According to GGA-PBEsol, ordered Zr₀.₂₅Ti₀.₇₅Si (No. 8) (remark: doubtful: it relaxed to a cell whose proportions differ from the given one's by over 8%) has a heat of formation of -0.86 eV/atom.
According to SevenNet-l3i5+D3(BJ) (machine-learned potential), AuPS₂ (No. 6) (remark: doubtful: it relaxed to a cell whose proportions differ from the given one's by over 8%) has a V/N of 20.3 Å3/atom.